Computed values

With LAK ΔSCF on r²SCAN geometries, we obtain for a Ta atom (bonded to 1 O at 2.08 Å, 5 N at 2.13 to 2.36 Å and 1 F at 2.18 Å; bonded to the added F; in the electrode's outer plane) at interstitial F (2.0 Å into the amorphous Al2O3 from the electrode's outer plane) in a stack of amorphous Al2O3 layer between (001)-oriented TaN electrodes with an additional 4.8 oxygen atoms per square nanometre (remark: atoms' shifts narrowly missed their lab check; one small model of the interface; the stack has a lower, rebuilt form) an EB^F(Ta 4f, solid) − EB^V(Ta 4f, TaF5 gas) of -11.10 eV and a shift in the tantalum 4f binding energy from its average in the interior of the electrode in the structure without the defect of 0.55 eV.